Simulation summary

[HSE06 on r2SCAN geometries] amorphous In-Ga-Zn-O (In:Ga:Zn = 1:1:4), Zn atom (bonded to 5 O; to 4 O without the defect; 3.64 Å from the defect) at an O vacancy (charge +2; the missing O was bonded to 1 In and 3 Zn; nearest metals In at 1.6 Å, Zn at 2.5 Å, Zn at 2.5 Å, Zn at 2.7 Å and Ga at 3.0 Å) (remark: such values missed their lab check; a learned potential made the glass; the sign means little, as η is near 1): ⁶⁷Zn quadrupolar coupling constant C_Q = 18.7 MHz
[LAK on r2SCAN geometries] amorphous InGaZnO4 with a low mass density of 5.24 g cm⁻³, Zn atom (neighbours O at 1.87, 1.89, 2.09 and 2.12 Å; nearest metal In at 2.93 Å; 2.89 Å from the defect) at interstitial H (charge +1; as a hydroxyl; nearest metals In at 2.8 Å, Zn at 2.9 Å, In at 3.0 Å, Zn at 3.0 Å and In at 3.1 Å) (remark: such values missed their lab check; a learned potential made the glass; includes a lasting rearrangement of the glass; the sign means little, as η is near 1): ⁶⁷Zn quadrupolar coupling constant C_Q = -31.7 MHz, quadrupolar asymmetry = 0.91
[HSE06 on r2SCAN geometries] amorphous In-Ga-Zn oxide (In:Ga:Zn = 1:1:2), Zn atom (bonded to 4 O; 3.46 Å from the defect) at an O vacancy (charge 0; the missing O was bonded to 1 In, 1 Ga and 2 Zn; nearest metals Ga at 1.7 Å, Zn at 1.7 Å, In at 1.8 Å, Zn at 2.3 Å and In at 3.4 Å) (remark: such values missed their lab check; a learned potential made the glass): ⁶⁷Zn quadrupolar coupling constant C_Q = 30.1 MHz
[LAK on r2SCAN geometries] amorphous In-Ga-Zn-O (In:Ga:Zn = 1:3:2), Zn atom (bonded to 4 O; 2.49 Å from the defect) at an O vacancy holding two H (charge +2; as one H on metal and a hydroxyl; the missing O was bonded to 2 Ga and 1 Zn; nearest metals Ga at 1.9 Å, Ga at 2.0 Å, Zn at 2.9 Å, Ga at 3.3 Å and Ga at 3.3 Å) (remark: such values missed their lab check; a learned potential made the glass; the sign means little, as η is near 1): ⁶⁷Zn quadrupolar coupling constant C_Q = -11.7 MHz
[LAK on r2SCAN geometries] amorphous indium-zinc oxide (1:1 In:Zn), Zn atom (bonded to 4 O at 1.95 to 2.01 Å), defect-free, quenched sample 2 (remark: such values missed their lab check; a learned potential made the glass): ⁶⁷Zn quadrupolar coupling constant C_Q = 34.2 MHz
[r2SCAN meta-GGA] amorphous In-Ga-Zn-O (In:Ga:Zn = 2:1:2), Zn atom (bonded to 4 O; 3.57 Å from the defect) at interstitial H (charge -1; as H on metal; nearest metals Zn at 1.6 Å, In at 2.0 Å, Zn at 2.8 Å, Zn at 3.5 Å and Zn at 3.6 Å) (remark: such values missed their lab check; a learned potential made the glass; usually not the lowest form at this charge): ⁶⁷Zn quadrupolar coupling constant C_Q = -18.7 MHz, quadrupolar asymmetry = 0.83
[LAK on r2SCAN geometries] amorphous indium-zinc oxide (1:3 In:Zn), Zn atom (bonded to 3 O and 1 H; to 4 O without the defect; 1.79 Å from the defect) at an O vacancy holding one H (charge +1; as H on metal; the missing O was bonded to 1 In and 3 Zn; nearest metals Zn at 1.9 Å, Zn at 2.0 Å, In at 2.3 Å, Zn at 2.4 Å and Zn at 3.1 Å) (remark: such values missed their lab check; a learned potential made the glass): ⁶⁷Zn quadrupolar coupling constant C_Q = 23.0 MHz
[r2SCAN meta-GGA] amorphous In-Ga-Zn-O (In:Ga:Zn = 2:1:1), Zn atom (bonded to 4 O; 3.52 Å from the defect) at an O vacancy (charge 0; the missing O was bonded to 1 In, 1 Ga and 1 Zn; nearest metals Ga at 1.5 Å, In at 1.9 Å, Zn at 2.5 Å, Ga at 3.4 Å and Zn at 3.5 Å) (remark: such values missed their lab check; a learned potential made the glass): ⁶⁷Zn quadrupolar coupling constant C_Q = -37.0 MHz, quadrupolar asymmetry = 0.13
[HSE06 on r2SCAN geometries] amorphous In-Ga-Zn oxide (In:Ga:Zn = 4:2:3), Zn atom (bonded to 5 O; 3.13 Å from the defect) at interstitial H (charge +1; as a hydroxyl; nearest metals Ga at 2.5 Å, In at 2.5 Å, In at 2.6 Å, Ga at 2.7 Å and In at 2.8 Å) (remark: such values missed their lab check; a learned potential made the glass): ⁶⁷Zn quadrupolar coupling constant C_Q = -18.5 MHz